Calculated properties

Q: What does DFT-LDA give for Ta3VSe10 (Pm)?
A: The d_avg (Se site to first-shell neighbours) is 2.481 Å.

Q: What does PBE+D3(BJ) give for Bi1 Sb1 Se3 (Cm)?
A: The d_avg (Se site to first-shell neighbours) is 2.939 Å.

Task: estimate the GGA-PBEsol result for Sb1 Se5 Ta1 (P2/m).
Answer: d_avg (Se site to first-shell neighbours) 2.635 Å